{"formula": "InAlS3", "sg": "Cmc21", "xc": "r2SCAN+rVV10", "energy of formation [eV/atom]": -1.01}
{"formula": "Zr3Al3C5", "sg": "P63/mmc", "xc": "DFT (r2SCAN)", "energy of formation [eV/atom]": -0.69}
{"formula": "Ni2HfGa", "sg": "P63/mmc", "xc": "revTPSS", "energy of formation [eV/atom]": -0.63}
{"formula": "Li4CuGa2SbS8", "sg": "Pmn21", "xc": "r2SCAN+rVV10", "energy of formation [eV/atom]": -0.96}